DFT results

- SnSi3 in R3m, +1.6% biaxial strain in the (0001) plane, other dimensions held: DFT (r2SCAN) energy relative to the unstrained cell 6.970 meV/atom, mean in-plane stress, positive in tension 2.865 GPa
- aluminium phosphide in P42/mnm, +3% isotropic strain within the (100) plane: r2SCAN+D3(BJ)-ATM energy relative to the unstrained cell 16.56 meV/atom, mean in-plane stress, positive in tension 4.388 GPa
- hafnium diselenide in R-3m, -3% isotropic strain within the (0001) plane: rev-vdW-DF2 energy relative to the unstrained cell 20.84 meV/atom, mean in-plane stress, positive in tension -4.405 GPa
- h-MgO in P63/mmc, -1.5% biaxial strain in the (11-20) plane: MACE-MPA-0 (machine-learned potential) energy relative to the unstrained cell 2.592 meV/atom, mean in-plane stress, positive in tension -2.451 GPa
- quicklime, -1.6% [110] uniaxial strain: rev-vdW-DF2 energy relative to the unstrained cell 2.189 meV/atom, uniaxial stress, positive in tension -3.151 GPa
- magnesium zinc selenide MgZnSe2 in R-3m, +2% isotropic strain within the (0001) plane: DFT (PBEsol) energy relative to the unstrained cell 6.600 meV/atom, mean in-plane stress, positive in tension 2.752 GPa
- francium silver gallium fluoride Fr2AgGaF6 in Fm-3m, +1.5% isotropic strain within the (111) plane: DFT (r2SCAN) energy relative to the unstrained cell 1.790 meV/atom, mean in-plane stress, positive in tension 1.069 GPa
- Ag3PS4 in Pmn21, -0.5% biaxial strain in the (100) plane: DFT (PBEsol) energy relative to the unstrained cell 0.283 meV/atom, mean in-plane stress, positive in tension -0.439 GPa
- Ca2HgF6 in Immm, -2.4% biaxial strain in the (001) plane: PET-MAD-S 1.6 (machine-learned potential) energy relative to the unstrained cell 7.227 meV/atom, mean in-plane stress, positive in tension -3.601 GPa
- lanthanum silver oxide La2Ag2O5 in C2/m, -1.5% isotropic strain within the (100) plane: r2SCAN+D4 (remark: doubtful) energy relative to the unstrained cell 4.742 meV/atom
- tungstenite (tungsten disulphide) in P63/mmc, +1.2% shear deformation between [0001] and [11-20]: PET-OMAD-S+D3(BJ) (machine-learned potential) energy relative to the unstrained cell 0.196 meV/atom, shear stress 0.327 GPa
- Mg2Sn2Se3Te in Cm, -1% isotropic strain within the (100) plane: DFT (PBEsol) energy relative to the unstrained cell 1.162 meV/atom, mean in-plane stress, positive in tension -0.762 GPa
- indium aluminum antimonide InAlSb2 in P-4m2, under biaxial strain of +1.6% in the (001) plane, other dimensions fixed: MS0 energy relative to the unstrained cell 5.211 meV/atom, mean in-plane stress, positive in tension 1.597 GPa
- KRb3Sr4Bi4 in I4mm, +1.2% biaxial strain in the (001) plane: DFT (r2SCAN) energy relative to the unstrained cell 0.902 meV/atom, mean in-plane stress, positive in tension 0.247 GPa
- cadmium zinc sulfide CdZn6S7 in R3m, +5.4% shear deformation between [11-20] and [0001]: Stillinger-Weber (force field) energy relative to the unstrained cell 4.779 meV/atom, shear stress 1.481 GPa
- AlB4N4P in R3m, +2.4% shear deformation between [11-20] and [1-100]: PET-OMat-S (machine-learned potential) energy relative to the unstrained cell 1.984 meV/atom, shear stress 3.202 GPa
- Sc2InN3 in P-3m1, +0.5% uniaxial strain along [0001]: rSCAN energy relative to the unstrained cell 0.313 meV/atom, uniaxial stress, positive in tension 1.732 GPa
- Al3P2Sb in I-4m2, -1% isotropic strain within the (001) plane: DFT (LDA) energy relative to the unstrained cell 1.660 meV/atom, mean in-plane stress, positive in tension -1.149 GPa
- Cd4SSeTe2 in R3m, -0.5% isotropic strain within the (0001) plane: DFT (LDA) energy relative to the unstrained cell 0.387 meV/atom, mean in-plane stress, positive in tension -0.419 GPa
- beryllium copper tin telluride BeCu2SnTe4 in I-4, -1.6% [100] uniaxial strain: DFT (r2SCAN) energy relative to the unstrained cell 1.053 meV/atom, uniaxial stress, positive in tension -0.768 GPa
- In3AlPAs3 in R3m, +3% [1-100] uniaxial strain: MACE-MPA-0 (machine-learned potential) energy relative to the unstrained cell 5.087 meV/atom, uniaxial stress, positive in tension 2.028 GPa
- indium aluminum telluride InAlTe3 in P21/m, +1.2% shear deformation between [010] and [001]: MACE-MPA-0+D3(BJ) (machine-learned potential) energy relative to the unstrained cell 0.114 meV/atom, shear stress 0.093 GPa
- GeZr2S3Se3 in P3m1, -1.5% biaxial strain in the (10-10) plane: rVV10 energy relative to the unstrained cell 2.602 meV/atom, mean in-plane stress, positive in tension -1.265 GPa
- indium monotelluride in R3m, -3% isotropic strain within the (0001) plane: rev-vdW-DF2 energy relative to the unstrained cell 12.86 meV/atom, mean in-plane stress, positive in tension -1.932 GPa
- TiCu3 in Pmmn, -1.5% uniaxial strain along [100], other dimensions held: EAM (force field) energy relative to the unstrained cell 2.021 meV/atom, uniaxial stress, positive in tension -3.348 GPa
- gallium(III) arsenide, +2.25% shear deformation between [001] and [110]: DFT (PBEsol) energy relative to the unstrained cell 1.969 meV/atom, shear stress 1.238 GPa
- KMg4SbBi2 in P4/mmm, +0.8% [001] uniaxial strain: TM energy relative to the unstrained cell 0.202 meV/atom, uniaxial stress, positive in tension 0.300 GPa
- copper, +1% [110] uniaxial strain: GFN1-xTB (tight binding) energy relative to the unstrained cell 0.292 meV/atom, uniaxial stress, positive in tension 0.633 GPa
- YTeBr in Pmmn, -1% isotropic strain within the (001) plane: r2SCAN+rVV10 energy relative to the unstrained cell 2.071 meV/atom, mean in-plane stress, positive in tension -0.952 GPa
- diamond (carbon), +1.2% isotropic strain within the (110) plane: MS0 energy relative to the unstrained cell 6.135 meV/atom, mean in-plane stress, positive in tension 15.01 GPa
- calcium peroxide in Cmcm, under biaxial strain of +3% in the (001) plane, other dimensions fixed: AM05 energy relative to the unstrained cell 10.69 meV/atom, mean in-plane stress, positive in tension 3.848 GPa
- gallium vanadium oxide Ga3VO7 in R3m, +2% isotropic strain within the (11-20) plane: r2SCAN+rVV10 energy relative to the unstrained cell 6.919 meV/atom, mean in-plane stress, positive in tension 4.734 GPa